Ru2Al3 in I4/mmm, tetragonal, Mg diffusing by the vacancy mechanism, on Al's site, paired with a vacancy of Al by DFT (r2SCAN) -> Bader charge on Mg at the saddle point 1.58 e, Mg magnetic moment at the saddle point 0 Bohr magnetons, saddle-point relaxation volume -3.1 Å3, minimum Mg-Ru distance at the transition state 2.55 Å, minimum Mg-Al distance at the transition state 2.62 Å
bare tetragonal SrTiO3(001), TiO2-ended, ordered monolayer of the alcohol C4H10O (R-OH → RO* + H*, R = butyl, H* on a surface anion), 4.95 molecules per nm², 3 per cell by r²SCAN+rVV10 on rev-vdW-DF2 geometries (remark: not checked against measurements; protons moved, so the layer isn't quite the equation's product) -> per-molecule reaction energy ΔE_r (from the uncoated surface and gaseous reactant, ΔE_r < 0 favorable) -1.74 eV
HfZrO4 in Pc, Al on Zr's site next to F on O's site, polar orthorhombic phase, Hf and Zr in alternate (001) planes, charge -1, spin 1/2, on the O site with 1 Hf and 2 Zr at a mean 2.11 Å, about C1 symmetry, nucleus: Zr with 6 O at 2.08 to 2.44 Å and 1 F at 2.47 Å, with the most spin by PBEsol on HSE06 geometries (remark: hardly checked against measurements for such a metal; much of the isotropic part may be the PAW potential's error; the isotropic part is numerically unsure by about 3 MHz; the orbital term is left out, and may be large; the isotropic part lacks core polarization) -> isotropic hyperfine parameter a for zirconium-91 33.3 MHz
P on Si's site with added H near the interface of nitrided SiO2 on the polar faces of 4H-SiC, 5.8 Å into the 4H-SiC from interface 1, the Si face, (0001), of 4H-SiC against nitrided SiO2 by TASK (remark: one site in one model; the passivant doesn't stay bonded at the defect; the same calculation in HSE06 missed its lab check) -> (+2/0) charge transition level above the VBM of 4H-SiC 1.06 eV
a-InGaZnO4 at a low density of 5.53 g/cm³, O atom (bonded to 2 Ga and 1 Zn; 2.56 Å from the defect) at an O vacancy holding two H (charge 0; as two H on metals; the missing O was bonded to 3 In and 1 Ga; nearest metals Ga at 1.9 Å, In at 2.3 Å, In at 2.4 Å, In at 2.8 Å and Zn at 3.3 Å) by LAK on r²SCAN geometries (remark: such values missed their lab check; a learned potential made the glass; includes a lasting rearrangement of the glass) -> ¹⁷O C_Q 5.01 MHz
amorphous In-Ga-O with In:Ga = 1:2, Ga atom (neighbours O at 1.87, 1.88, 1.91 and 1.98 Å; H at 1.80 Å; nearest metal In at 3.05 Å; 1.8 Å from the defect) at interstitial H (charge -1; as H on metal; nearest metals Ga at 1.8 Å, In at 2.1 Å, In at 2.4 Å, In at 3.3 Å and Ga at 3.5 Å) by LAK ΔSCF on r²SCAN geometries (remark: not checked against measurements; a learned potential made the glass; usually not the lowest form at this charge; includes a lasting rearrangement of the glass; without the cell's charged background, about 0.2 eV higher per unit of positive charge) -> Ga 2p XPS binding energy shift vs. the mean over Ga atoms in the defect-free film -0.43 eV
CpMo(CO)2(allyl)(g) + Al(CH3)2Cl(g) → CpMoCl(CO)2(g) + Al(CH2CHCH2)(CH3)2(g) by transition-state theory with Eckart tunneling on ωB97M-V//ωB97X-D3(BJ) (remark: not checked against measurements; one step's saddle wasn't found in DFT) -> log10 of the reaction efficiency k/k_coll at 100 °C in the high-pressure limit -22.6, log10 of the reaction efficiency k/k_coll at 200 °C in the high-pressure limit -17.6, log10 of the reaction efficiency k/k_coll at 300 °C in the high-pressure limit -14.8, log10 of the reaction efficiency k/k_coll at 400 °C in the high-pressure limit -13.4
amorphous Ga-Zn oxide (Ga:Zn = 5:1), Ga atom (bonded to 4 O; 2.59 Å from the defect) at an O vacancy (charge 0; the missing O was bonded to 3 Ga; nearest metals Ga at 1.4 Å, Ga at 1.6 Å, Ga at 2.6 Å, Ga at 3.3 Å and Ga at 3.3 Å) by DFT (r2SCAN) (remark: not checked against measurements; a learned potential made the glass; includes a lasting rearrangement of the glass; with the core hole its sign may differ) -> initial-state Ga 1s binding energy relative to the average for gallium in the defect-free film 0.05 eV, initial-state gallium 1s core-electron binding energy minus that of the same atom without the defect -0.20 eV
alpha-Al2O3, Re dopant on an Al site, net spin 1 μB at charge +3 and 2 μB at charge +2 by DFT (r2SCAN) (remark: such energies were too low in their lab check) -> E_em^vert (e⁻ capture, initial q = +3) 5.50 eV, E_opt (vertical), hole photoionization to the valence band from charge +3 1.65 eV
3C-SiC, Au dopant on a Si site, net spin 1 μB at charge +2 and 2 μB at charge +1 by DD-r²SCAN (remark: such values missed their lab check) -> 0 K emission peak width (FWHM) for capture of a CBM electron by the +2 charge state 0.31 eV
Al2O3/In0.5Ga0.5As(001) stack (As-terminated substrate), added As atom (bonded to 3 As at 2.46 to 2.48 Å; 8.1 Å into the In0.5Ga0.5As from the interface) at As on Ga's site with added H (charge +1; 8.8 Å into the In0.5Ga0.5As from the interface) in a stack by PBEsol ΔSCF on HSE06 geometries (remark: atoms' shifts narrowly missed their lab check; one small model of the interface; the alloy is an ordered stand-in) -> As 3d CLS vs. the mean BE in the defect-free In0.5Ga0.5As interior 1.12 eV, As 3d binding energy shift due to initial-state effects, relative to the line averaged over the In0.5Ga0.5As interior before the defect is introduced 1.14 eV, core-hole screening term in the arsenic 3d photoemission shift from the mean line inside the In0.5Ga0.5As before the defect is introduced -0.02 eV
gaseous GeMe3(dmp), name: (3-dimethylaminopropyl)trimethylgermane by binary-encounter-Bethe (BEB) theory on G0W0 levels//ωB97X-D3(BJ) (remark: not checked against measurements) -> electron energy at the peak of the ionisation cross section 70 eV
polar orthorhombic (Pca21) HfO2 with Al on 3.12% of the cation sites and H on 1.56% of the anion sites, stress-free, one quasi-random Hf31AlO63H cell, single domain, axis 1 the long one and 3 along the polarization as counted from fluorite by DFT (PBEsol) (remark: not checked against measurements) -> elastic constant C11 375 GPa, elastic constant C22 388 GPa, elastic constant C33 379 GPa, elastic constant C23 128 GPa, elastic constant C13 114 GPa, elastic constant C12 146 GPa
Al3Y in P6_3/mmc, hexagonal, randomly placed Y vacancies, 6.2 per 100 lattice sites, or 25% of the Y sites by LDA on PBEsol geometries (remark: a cell changed shape, which a film might not allow) -> DOS at E_F 0.36 states/(eV atom)
Pca2_1 HfO2 (100) slab in vacuum (6 cation layers), polar axis c, with 2 H2O taken up on each face per 25 Å² cell by HSE06 on r²SCAN+rVV10 geometries (remark: the same calculation in r2SCAN+rVV10 missed its lab check; the bare film is only metastable) -> ΔE per adsorbed H2O with respect to the clean film (negative when adsorption is favored) -1.187 eV
bare TiN(100), ordered monolayer of the alkyne C20H38 (R-C≡CH → RCC* + ½ H2, R = octadecyl), 3.2 molecules per nm², 2 per cell by optB88-vdW on rev-vdW-DF2 geometries (remark: not checked against measurements) -> per-molecule reaction energy ΔE_r (from the uncoated surface and gaseous reactant, ΔE_r < 0 favorable) -2.53 eV
amorphous In-Ga oxide (In:Ga = 1:1), O atom (bonded to 1 In and 2 Ga; 2.43 Å from the defect) at interstitial H (charge -1; as a hydroxyl; nearest metals Ga at 2.4 Å, In at 2.7 Å, In at 2.8 Å, Ga at 3.0 Å and Ga at 3.1 Å) by DFT (r2SCAN) (remark: not checked against measurements; a learned potential made the glass; it may ionize in a larger cell; metals trap two of the electrons, and in HSE06 such forms are almost never as stable as charge +1; without the cell's charged background, about 0.2 eV higher per unit of positive charge; with the core hole its sign may differ) -> initial-state O 1s binding energy relative to the average for oxygen in the defect-free film -0.01 eV, initial-state oxygen 1s core-electron binding energy minus that of the same atom without the defect 0.12 eV
Ga on Si's site near the interface of Si3N4 on the polar faces of Al0.25Ga0.75N, 4.0 Å into the amorphous Si3N4 from interface 1, the metal face, (0001), of Al0.25Ga0.75N against Si3N4, at a site bonded to 4 N by hybrid DFT (HSE06) (remark: one site in one model; shallow levels aren't counted; its rebonding leaves an atom further out short of a bond) -> preferred charge state in the p-type limit (Fermi level at the Al0.25Ga0.75N VBM) 1 e, q (E_F at Al0.25Ga0.75N CBM) -1 e
aqueous conversion of [Cu(C4H4O4)(H2O)]⁻ (distorted T-shaped, singlet, ligand bound by 2 carboxyl O) to [Cu(C4H4O4)(H2O)2]⁻ (T-shaped, singlet, ligand bound by 1 carboxyl O), balanced by liquid water; ligand, in any protonation state: succinate by ωB97M-V/SMD//B3LYP-D4 with no outer waters (remark: not checked against measurements) -> ΔG° at 25 °C 16.4 kJ/mol
antipolar o-ZrO2 (Pbca) with uncompensated V_O on 1.56% of O sites, clamped to the polar phase's (111) plane at 0% biaxial strain, in its own lowest orientation, Zr32O63 cell by HSE06 on r²SCAN+rVV10 geometries (remark: not checked against measurements) -> computed band gap E_g (counting any defect levels) 2.29 eV
antipolar orthorhombic (Pbca) ZrO2 with N on 3.12% of the anion sites and F on 3.12% of the anion sites, stress-free, Zr32O60N2F2 cell by r²SCAN+rVV10 -> volume per cation 33.84 Å3
ordered Mg0.5Zn0.5O in Pmc2_1, orthorhombic, Nb dopant on a Zn site, an ordered alloy, with the pure elements as reservoirs by hybrid DFT (HSE06) (remark: a hybrid suits this metal reservoir poorly; not checked against measurements) -> E_form (E_F at midgap) -2.29 eV, defect charge state q (E_F at midgap) 3 e, charge-state +3 formation energy (E_F at the VB maximum) -8.09 eV, charge-state +2 formation energy (E_F at the VB maximum) -5.86 eV, charge-state +1 formation energy (E_F at the VB maximum) -2.54 eV
hydroxylated rutile SnO2(110), with 4.7 terminal OH and 4.7 bridging OH per nm², reaction O-Sn(NMe2)3* → O-Sn(NMe2)(NMeCH2)* + HNMe2 (hydrogen transfer between ligands; following O-H* + Sn(NMe2)4 → O-Sn(NMe2)3* + HNMe2; the grafted Sn is bonded to one O and one OH of the surface), 1.29 nm² cell by RPBE//r²SCAN+rVV10 (remark: not checked against measurements; a structure isn't fully relaxed; sensitive to the slab's thickness; the starting surface has a lower form) -> energy of reaction to the separated products, best of the sites examined 0.76 eV
Al(CH3CH(CH2)CH3)3 adsorbed on Al-terminated θ-CuAl2(001) precovered with 5.5 I per nm², 1.83 nm² cell by rev-vdW-DF2 (remark: it may split as it lands; the search may have missed a lower arrangement of the layer) -> adsorption-induced work function shift Δφ 0.18 eV, harmonic ν_max of the adsorbate 3002 1/cm